{"compound": "monoclinic C₅Nb₆", "method": "DFT (r2SCAN)", "εd of occupied Nb states [eV]": -4.08}